Crystal	System	Functional	Remark	¹⁷O QCC (C_Q) [MHz]
amorphous In-Ga oxide (In:Ga = 3:1)	O atom (bonded to 3 In and 1 Ga at 1.88 to 2.33 Å), defect-free, quenched sample 5	r2SCAN with semicore states	such values missed their lab check; a learned potential made the glass	-2.32